Computed values

r2SCAN with HSE06 band edges gives a Na interstitial defect (Na_i) in α-NbO2 [#88] (each chemical potential set to the energy per atom of the pure element) (remark: a lower state may be missing; not checked against measurements) a formation energy for E_F in the middle of the band gap of 1.06 eV and a favoured charge state with the Fermi energy at the middle of the band gap of 1 e.
HISS gives O at an interstitial site in a-InGaZnO4 (at a site where it rests at charge 0 as a peroxide ion, with O bonded to Ga at 2.04 Å, Zn at 2.16 Å, In at 2.27 Å, and O bonded to Ga at 2.06 Å, Ga at 2.15 Å, In at 2.42 Å) (remark: a learned potential made the glass; not checked against measurements, and a related check on crystals missed; a single hole may be bound too weakly; one site in one model; a lower form of another sort isn't counted) a (-/0) thermodynamic transition level below the conduction band edge of 0.83 eV and a (-/0) thermodynamic transition level above the valence band edge of 2.66 eV.
r2SCAN + T-matrix and Boltzmann transport gives substitutional Cr on the Sn site (Cr_Sn) in cassiterite (SnO2) (neutral defect with 2 unpaired electrons, concentration 1 × 10²⁰ cm⁻³, directionally averaged) (remark: this method missed its lab check; leaves out scattering by the defect's spin or reorientation) a relative decrease in lattice thermal conductivity κ_L at 300 K of 17 % and a defect contribution to the thermal resistivity at 300 K of 4.3 m K/kW.
r2SCAN+rVV10 on r2SCAN geometries predicts that one impact of a neutral 25 eV Ar atom on α-quartz SiO2(0001), 9.7 geminal silanols/nm², after OH → F exchange of 6.3 per nm² (normal incidence, impact parameter 0.42 Å to a topmost F and 1.70 Å to H at 0.1 Å below the top, T = 0 K, at maximum force on the projectile) (remark: not checked against measurements; one trajectory, not a mean) has a potential energy referenced to the undisturbed surface and a distant projectile of 9.25 eV.
harmonic transition-state theory on optB88-vdW//rev-vdW-DF2 gives the surface reaction cyclo[CH(CH3)CH2N(CH3)2SiO](ads) → SiOCH(CH2N(CH3)2)(CH3)(ads) on Ni(111) (remark: the same calculation in rev-vdW-DF2 missed its lab check on barriers; the surface itself rearranges; further bonds break past the saddle) a log10 of the forward rate constant in s⁻¹ at 200 °C of -12.6, a log10 of the forward rate constant in s⁻¹ at 300 °C of -8.2, a log10 of the forward rate constant in s⁻¹ at 400 °C of -5.1 and a log10 of the reverse rate constant in s⁻¹ at 300 °C of -5.9.
DD-RSH-CAM predicts that substitutional Gd on the Si site (Gd_Si) in zircon-type HfSiO4 (remark: this method missed its lab check; 4f levels left out) has a (+/2+) thermodynamic transition level above the valence band edge of 2.29 eV and a (+/2+) thermodynamic transition level below the conduction band edge of 6.61 eV.
HISS gives an N vacancy near the interface of Al2SiO5 on GaN(0001) (3.5 Å into the GaN from interface 2, the N face, (000-1), of GaN against Al2SiO5, at a site bonded to 4 Ga, Fermi level at the VBM of GaN, against N2 molecules) (remark: one site in one model; not checked against measurements) an E_f (q = +1) of 0.37 eV, an E_f (q = 0) of 4.43 eV and an E_f (q = -1) of 8.02 eV.
HSE06 on r2SCAN geometries gives an O atom (bonded to 2 Ga and 1 Zn; 3.08 Å from the defect) at an O vacancy holding two H (charge +2; as one H on metal and a hydroxyl; the missing O was bonded to 2 Ga and 2 Zn; nearest metals Zn at 1.5 Å, Ga at 1.9 Å, Zn at 2.2 Å, Ga at 2.3 Å and Ga at 3.3 Å) in amorphous oxide with a metal composition of In:Ga:Zn = 1:3:2 (remark: such values missed their lab check; a learned potential made the glass) a ¹⁷O quadrupolar coupling constant C_Q of 5.22 MHz.
r²SCAN gives an In atom (bonded to 7 O at 2.21 to 2.36 Å) in amorphous In-Zn oxide (In:Zn = 1:1) (defect-free, quenched sample 7) (remark: such values missed their lab check, which had only other elements; a learned potential made the glass) a ¹¹⁵In quadrupole coupling C_Q (eQV_zz/h) of 126 MHz and an asymmetry parameter η of the electric field gradient tensor of 0.49.
DD-r2SCAN gives C on O's site next to Ge on Ga's site in beta-Ga2O3 [C2/m] (in its lowest form at each charge) (remark: not checked against measurements) an Ω_rel for q = +1 with E_F at the valence-band maximum of 4.0 Å³, a charge-state +1 relaxation volume, Fermi level pinned to the conduction band edge of 11.2 Å³, a slope of defect formation energy vs. (001) biaxial tensile strain, charge state +1, Fermi level at VBM of -234 meV/% and a rate of change of formation energy with axial tensile strain, stress applied along [100] only, charge +1, electron chemical potential at the valence band maximum of -104 meV/%.
HSE06 gives a H interstitial defect (H_i) in 3C-GaP (total magnetic moment 0 μB for q = +1 and 1 μB for q = 0, metastable configuration at q = +1) (remark: one charge is never the lowest (negative U); such values missed their lab check) a Franck–Condon shift d_FC in charge state +1, from the geometry of charge state 0 of 0.38 eV, a Huang–Rhys factor in charge state +1, starting from the geometry of charge state 0 of 23, an effective phonon energy ħΩ in charge state +1, along the +1/0 configuration coordinate of 16 meV, a Franck–Condon shift d_FC in charge state 0, from the geometry of charge state +1 of 0.41 eV, a Huang–Rhys factor in charge state 0, starting from the geometry of charge state +1 of 23 and an effective phonon energy ħΩ in charge state 0, along the +1/0 configuration coordinate of 17 meV.
PW6B95-D3(BJ)//ωB97X-D3(BJ) predicts that the gas-phase protolysis In(CH3O)F2 + CH3OH → In(CH3O)2F + HF has a 298 K reaction enthalpy of 28.0 kJ/mol.
r2SCAN+rVV10 predicts that polar orthorhombic (Pca21) HfO2 with La on 6.25% of the cation sites and compensating vacancies on 1.56% of the O sites ((001) film at -3% biaxial strain, one quasi-random Hf30La2O63 cell, uniform polarization reversal with the polar and spacer layers swapping roles) (remark: not checked against measurements) has an energy barrier for polarization reversal of 89.8 meV per formula unit, an energy of the switched state relative to the initial state, with the dopant sites unchanged of 48.6 meV per formula unit and a ½ΔP on switching, c-axis component of 58.9 μC cm⁻².
r2SCAN+rVV10 predicts that MoCl5 adsorbed on bare Pt(111) (coverage 0.94 per nm², intact) (remark: this method missed its lab check) has an adsorbate binding energy E_b (more negative = stronger binding) of -3.28 eV.
r2SCAN on HSE06 geometries gives a Ru interstitial defect (Ru_i) in alpha-Al2O3 (charge -1, spin 1/2, about C1 symmetry, nucleus: O with 3 Al at 1.83 to 1.93 Å and 1 Ru at 2.25 Å, 2.25 Å from the atom with the most spin) (remark: this charge is never the stable one; in a test radical the isotropic part was over 25% off the all-electron value) a ¹⁷O Fermi contact term of -63.8 MHz and an A_dip(¹⁷O) (A∥ = A_iso + 2A_dip) of -14.3 MHz.
r²SCAN gives Ir on Si's site in Ni2Si [Pnma] (rich limits set by the pure elements or spontaneous vacancies, ignoring other compounds) (remark: not checked against measurements) a solution energy of Ir under Ni-rich conditions, relative to bulk Ir of 1.09 eV and a solution energy of Ir under Si-rich conditions, relative to bulk Ir of 2.67 eV.
HISS + transition-state theory with r2SCAN prefactors gives H interstitial in amorphous In-Sn-O (In:Sn = 9:1) (realization no. 1 of the 153-atom cell) (remark: a learned potential made the glass; the activation energy is too high, to judge by measurements on In-Ga-Zn oxides) a common logarithm of the defect's diffusion coefficient in cm² s⁻¹, charge state +1, 100 °C of -20.5, a common logarithm of the defect's diffusion coefficient in cm² s⁻¹, charge state +1, 200 °C of -16.3, a common logarithm of the defect's diffusion coefficient in cm² s⁻¹, charge state +1, 300 °C of -13.4 and a common logarithm of the defect's diffusion coefficient in cm² s⁻¹, charge state +1, 400 °C of -11.5.
HSE06 gives Ga on Hf's site next to W on Hf's site in HfZrO4 [Pc] (polar orthorhombic phase, Hf and Zr in alternate (001) planes, charge -1, spin 1, about C1 symmetry, nucleus: Zr with 7 O at 2.08 to 2.29 Å, 3.38 Å from the atom with the most spin) (remark: hardly checked against measurements for such a metal; the isotropic part lacks core polarization) an axial hyperfine parameter b of ⁹¹Zr (defined by A∥ = a + 2b) of -0.53 MHz.
CCSD(T) with measured sublimation enthalpies and rev-vdW-DF2's formation energy of the solid predicts that WO2Cl2(g) + 12 SiHCl3(g) → WSi2(s) + 8 SiCl4(g) + 2 SiCl3OH(g) + 5 H2(g) has a heat of reaction at 298 K (ΔH) of -4.23 eV.
r2SCAN ΔSCF on r2SCAN+rVV10 geometries predicts that an F atom (bonded to C, and to Zr of the surface) of intact adsorbed CF4 on clean m-ZrO2(-111) (adsorption density 0.75 nm⁻²) (remark: its lab check passed, but had no case like this) has a F 1s core ionization energy (relative to the vacuum level of the surface with no adsorbate, calibrated using one experimental peak) of 694.79 eV.
HISS predicts that interstitial O near the interface of SiO2 on Si(001) (model 3) (2.4 Å into the amorphous SiO2 from interface 1, bonded to 2 Si at charge 0, bonded to 2 Si at charge -2) (remark: one site in one model; one charge is only metastable; the defect moves or rebonds away from this site; its depth differs with its charge; the same calculation in HSE06 missed its lab check) has a Fermi energy relative to the Si VBM at which charge states -1 and -2 are equally stable of 1.44 eV.
r2SCAN on HSE06 geometries gives Sr on Hf's site next to interstitial H in monoclinic HfO2 [P21/c] (charge 0, spin 1/2, about C1 symmetry, nucleus: O with 1 O at 2.08 Å and 4 Hf at 2.18 to 2.44 Å, 2.08 Å from the atom with the most spin) (remark: this charge is never the stable one; in a test radical the isotropic part was over 25% off the all-electron value) a ¹⁷O Fermi contact term of -98.8 MHz and an A_dip(¹⁷O) (A∥ = A_iso + 2A_dip) of -65.7 MHz.
r²SCAN predicts that an In atom (neighbours O at 2.07, 2.11, 2.20, 2.23 and 2.36 Å; H at 1.79 Å; nearest metal Ga at 2.92 Å; 1.79 Å from the defect) at interstitial H (charge -1; as H on metal; nearest metals In at 1.8 Å, Ga at 2.0 Å, Zn at 2.0 Å, Ga at 2.8 Å and Ga at 3.1 Å) in amorphous oxide with a metal composition of In:Ga:Zn = 3:2:1 (remark: such values missed their lab check, which had only other elements; a learned potential made the glass; usually not the lowest form at this charge; the sign means little, as η is near 1) has a ¹¹⁵In quadrupole coupling C_Q (eQV_zz/h) of -239 MHz and an asymmetry parameter η of the electric field gradient tensor of 0.97.
r²SCAN gives an O atom (bonded to 2 Ga and 1 Zn; 2.65 Å from the defect) at an O vacancy (charge +2; the missing O was bonded to 1 In and 2 Ga; nearest metals Ga at 2.0 Å, In at 2.4 Å, Ga at 3.0 Å, Ga at 3.1 Å and Ga at 3.2 Å) in amorphous oxide with a metal composition of In:Ga:Zn = 1:2:1 (remark: not checked against measurements; a learned potential made the glass; without the cell's charged background, about 0.2 eV higher per unit of positive charge; with the core hole its sign may differ) an O 1s binding energy shift without final-state effects, relative to the O average in the defect-free film of 0.52 eV and an O 1s binding energy shift without final-state effects, relative to the same atom in the absence of the defect of 0.26 eV.